Calculated properties

Na2TiO3 (C2/c) by r2SCAN+rVV10 → density 3.64 g/cm³, energy above competing phases -22 meV/atom, cohesive energy 5.32 eV/atom [experimental value: Na2TiO3 (phase not stated): density 3.19 g/cm³]
LiSn$_2$Se$_3$ (P$\bar{3}$m1, No. 164) by r2SCAN+rVV10 → density 5.64 g/cm³, energy above competing phases 48 meV/atom, cohesive energy 3.44 eV/atom, states at Fermi level 0.47 per eV per atom